DFT results

crystal & case & method & r$_{min}$(Ca–Sb), charge state q = 0 [angstrom] & Ca off-site displacement, q = 0 [angstrom] & r$_{min}$(Ca–Sb), charge state q = -1 [angstrom] & Ca off-site displacement, q = -1 [angstrom] \\
\hline
AlSb & substitutional calcium impurity at the aluminum site ($\mathrm{Ca_{Al}}$) & HSE & 2.94 & 0.81 & 2.88 & 0.21 \\